Calculations on rhombohedral B₆O₁₂W in R-3 with DFT (r2SCAN) yield a bulk elastic modulus of 16 GPa.
Calculations on trigonal C₁₇Hf₆Sc₁₂Ti₆ in P-3m1 with DFT (r2SCAN) yield a bulk elastic modulus of 122 GPa.
Calculations on cubic PtZn₃ in Pm-3n with DFT (r2SCAN) yield a bulk elastic modulus of 144 GPa.
Calculations on orthorhombic lithium gallium telluride in Pna2₁ with r2SCAN+rVV10 yield a bulk elastic modulus of 31 GPa.
With DFT (r2SCAN), we obtain for triclinic Ca₇F₄₈LiMg₁₆ in P1 a bulk elastic modulus of 61 GPa.
With DFT (r2SCAN), we obtain for Sc7HfW11SbO48 in P1 a bulk elastic modulus of 34 GPa.
Calculations on monoclinic strontium metaniobate in P2₁/c with DFT (r2SCAN) yield a bulk elastic modulus of 120 GPa.
With DFT (r2SCAN), we obtain for hexagonal Au₃BaCu₂ in P6/mmm a bulk elastic modulus of 90 GPa.